Compound & Space group & Method & Result \\
\hline
Ti4CrAu3 & P4/mmm & r²SCAN with spin–orbit coupling & MCA constant 0.16 MJ/m³; anisotropy energy E_ani 0.044 meV per magnetic atom \\
tetragonal NbP2S8 & #118 & r2SCAN meta-GGA & e⁻ polaron eff. mass 3.5 mₑ; m* (hole polaron) 6.5 mₑ \\